Calculated properties

PdCoO2 on Ge(110) | r2SCAN with HSE06 band edges (remark: this method failed a lab check: a barrier's change between two nitrides or other such compounds on Si or Ge) | n-type Schottky barrier: 0.252 eV | p-type Schottky barrier: 0.401 eV
ruthenium on a cadmium selenide (0001) substrate | r2SCAN with HSE06 band edges (remark: this method failed a lab check: a barrier's change between two contacts on one III–V crystal; this method failed a lab check: a barrier's change between two nitrides or other such compounds on Si or Ge) | n-type Schottky barrier: -0.439 eV | p-type Schottky barrier: 1.85 eV
copper(100) [Fm-3m]/Hf2N2S(01-11) [P-3m1] | r2SCAN+rVV10 with HSE06 band edges (remark: this method failed a lab check: a barrier's change between two metals on one substrate) | n-type Schottky barrier: 0.259 eV | p-type Schottky barrier: 1.49 eV
Ir3Si4(100) [Pnma]/strontium hafnate (010) [Pnma] | r2SCAN+rVV10 with HSE06 band edges (remark: this method failed a lab check: a barrier's change between two metals on one substrate) | n-type Schottky barrier: 1.30 eV | p-type Schottky barrier: 4.45 eV
niobium disulfide/WSSe monolayer (S side down) contact | r2SCAN+rVV10 with HSE06 band edges (remark: this method failed a lab check: a barrier's change between two contacts, against spectra) | n-type Schottky barrier: 1.77 eV | p-type Schottky barrier: 0.160 eV
a-Ga0.6Si0.4O1.03N0.44/gallium nitride | r2SCAN with hybrid band edges (remark: a learned potential made the glass; this method failed a lab check: barrier for electrons) | electron barrier height: 1.55 eV
PrCd(100) [Pm-3m]/SrMg2As2(10-11) [P-3m1], lattice match 3 | r2SCAN+rVV10 with HSE06 band edges (remark: this method failed a lab check: a barrier's change between two metals on one substrate; 4f levels left out) | n-type Schottky barrier: 0.140 eV | p-type Schottky barrier: 1.72 eV
film of iridium(111) on zirconia(101) (tetragonal zirconia type) | r2SCAN+rVV10 with HSE06 band edges | n-type Schottky barrier: 2.42 eV
P63/mmc Ta2AlC(0001) on Pnma BiCuS2(001) | r2SCAN+rVV10 with HSE06 band edges (remark: this method failed a lab check: a barrier's change between two metals on one substrate) | n-type Schottky barrier: 0.135 eV | p-type Schottky barrier: 1.07 eV
Y4C5(010) [Pbam]/MgSe2(110) [Pa-3] | r2SCAN+rVV10 with HSE06 band edges (remark: this method failed a lab check: a barrier's change between two metals on one substrate) | n-type Schottky barrier: 0.730 eV | p-type Schottky barrier: 1.94 eV
FeCo(110) [Pm-3m]/barium zinc oxysulfide (011) [Cmcm] | r2SCAN+rVV10 with HSE06 band edges (remark: this method failed a lab check: a barrier's change between two metals on one substrate) | n-type Schottky barrier: 1.92 eV | p-type Schottky barrier: 1.46 eV
gold(110) [Fm-3m]/zirconium oxysulfide (110) [P213] | r2SCAN+rVV10 with HSE06 band edges (remark: this method failed a lab check: a barrier's change between two metals on one substrate) | n-type Schottky barrier: 1.34 eV | p-type Schottky barrier: 2.15 eV
Fm-3m Au(100) on Fm-3m GeTe(100) | r2SCAN+rVV10 with HSE06 band edges (remark: this method failed a lab check: a barrier's change between two metals on one substrate) | n-type Schottky barrier: 0.382 eV | p-type Schottky barrier: -0.100 eV
film of CuZn(110) on SnO2-terminated cubic perovskite-type barium stannate (001) | r2SCAN+rVV10 with HSE06 band edges | n-type Schottky barrier: 0.00409 eV
film of CuAu(101) on fluorite-type calcium fluoride (111) | r2SCAN+rVV10 with HSE06 band edges | n-type Schottky barrier: 4.29 eV
P63/mmc La(0001) on Fm-3m LaP(100) | r2SCAN+rVV10 with HSE06 band edges (remark: this method failed a lab check: a barrier's change between two metals on one substrate) | n-type Schottky barrier: -0.473 eV | p-type Schottky barrier: 0.547 eV
Ti2AlN(0001) [P63/mmc]/indium disilicate (010) [C2/m] | r2SCAN+rVV10 with HSE06 band edges (remark: this method failed a lab check: a barrier's change between two metals on one substrate) | n-type Schottky barrier: 0.207 eV | p-type Schottky barrier: 4.57 eV
film of indium(101) on X2 oxyorthosilicate-type yttrium orthosilicate (001) | r2SCAN+rVV10 with HSE06 band edges | n-type Schottky barrier: 2.61 eV
I4/mmm In(001) on I-43d Bi4Si3O12(100) | r2SCAN+rVV10 with HSE06 band edges (remark: this method failed a lab check: a barrier's change between two metals on one substrate) | n-type Schottky barrier: 1.88 eV | p-type Schottky barrier: 2.96 eV
molybdenum dioxide (101) [P42/mnm]/calcium monophosphide (10-10) [P-62m] | r2SCAN+rVV10 with HSE06 band edges (remark: this method failed a lab check: a barrier's change between two metals on one substrate) | n-type Schottky barrier: 0.891 eV | p-type Schottky barrier: 0.136 eV
titanium nitride (100) [Fm-3m]/RbSmS2(0001) [R-3m] | r2SCAN+rVV10 with HSE06 band edges (remark: this method failed a lab check: a barrier's change between two metals on one substrate; 4f levels left out) | n-type Schottky barrier: 2.77 eV | p-type Schottky barrier: 0.317 eV
film of silver(001) on alumina(100) (β-gallia type) | r2SCAN+rVV10 with HSE06 band edges | n-type Schottky barrier: 2.37 eV; vs measured: Ag on Al2O3: Schottky barrier for electrons 2.71 eV (film, 77 K, 2.5 nm thermally grown AlOx tunnel barrier, Fowler-Nordheim tunnelling onset)
molybdenum mononitride (11-20) [P63mc]/molybdenum disulfide (0001) [R3m] | r2SCAN+rVV10 with HSE06 band edges (remark: this method failed a lab check: a barrier's change between two metals on one substrate) | n-type Schottky barrier: 0.414 eV | p-type Schottky barrier: 0.996 eV
Ho on BP(110) | r2SCAN with HSE06 band edges (remark: this method failed a lab check: a barrier's change between two contacts on one III–V crystal; this method failed a lab check: a barrier's change between two nitrides or other such compounds on Si or Ge; 4f levels left out) | n-type Schottky barrier: 1.28 eV | p-type Schottky barrier: 0.664 eV
silver(111) [Fm-3m]/barium orthovanadate (0001) [R-3m] | r2SCAN+rVV10 with HSE06 band edges (remark: this method failed a lab check: a barrier's change between two metals on one substrate) | n-type Schottky barrier: 2.50 eV | p-type Schottky barrier: 2.84 eV
P63mc MoN(10-10) on I41/amd BaCu2O2(001) | r2SCAN+rVV10 with HSE06 band edges (remark: this method failed a lab check: a barrier's change between two metals on one substrate) | n-type Schottky barrier: 1.85 eV | p-type Schottky barrier: 0.732 eV
film of cobalt(0001) on hafnium oxide (001) (tetragonal zirconia type) | r2SCAN+rVV10 with HSE06 band edges | n-type Schottky barrier: 1.88 eV
hafnium(0001) [P63/mmc]/molybdenum disulfide (0001) [R3m] | r2SCAN+rVV10 with HSE06 band edges (remark: this method failed a lab check: a barrier's change between two metals on one substrate) | n-type Schottky barrier: 0.646 eV | p-type Schottky barrier: 0.765 eV
zirconium silicon sulfide/arsenene monolayer contact | r2SCAN+rVV10 with HSE06 band edges (remark: this method failed a lab check: a barrier's change between two contacts, against spectra) | n-type Schottky barrier: 1.24 eV | p-type Schottky barrier: 0.862 eV
ThRh3(110) [Pm-3m]/NdPdBi(110) [F-43m] | r2SCAN+rVV10 with HSE06 band edges (remark: this method failed a lab check: a barrier's change between two metals on one substrate; 4f levels left out) | n-type Schottky barrier: 0.364 eV | p-type Schottky barrier: -0.151 eV
lead(111) [Fm-3m]/gadolinium indate (11-20) [P63cm] | r2SCAN+rVV10 with HSE06 band edges (remark: this method failed a lab check: a barrier's change between two metals on one substrate; 4f levels left out) | n-type Schottky barrier: 0.217 eV | p-type Schottky barrier: 3.32 eV
potassium on a germanium(001) substrate | r2SCAN with HSE06 band edges | n-type Schottky barrier: 0.815 eV | p-type Schottky barrier: -0.162 eV